Computed values

Compound; System; Theory; Remark; Charge-state transition level (0/-2) referenced to the VBM [eV]; Pressure coefficient of ε(0/-2) − EV [meV/GPa]; Pressure coefficient of EC − ε(0/-2) [meV/GPa]
C-type Sc2O3; Zr_Sc-N_O complex, energetically preferred configuration in each charge state; r²SCAN; "its two charges lie on unlike sites or axes; one charge would lose its carrier to a band; not checked against measurements"; 4.63; 19; -10